First-principles data

Within HSE, ordered CsCuCdSe1.5S0.5 (Cm, no. 8) (+2.25% uniaxial strain along [100], other dimensions held) is found to have a mean electron effective mass of 0.28 electron masses.

Within BEEF-vdW, In3S4 (Cmmm, no. 65) (-3% uniaxial strain along [010]) (remark: doubtful) is found to have an energy relative to the unstrained cell of 6.166 meV/atom.

PbRuSn (Ima2, no. 46) was studied in HSE, where its calculated band gap equals 0.00 eV.

alpha-As2Te3 (+3% shear strain between [001] and [010]) was studied in r2SCAN+D3(BJ), where its mean distance to the nearest neighbour equals 2.704 Å, its shortest distance from Te to its first shell of neighbours equals 2.642 Å and its longest distance from Te to its first shell of neighbours equals 3.351 Å.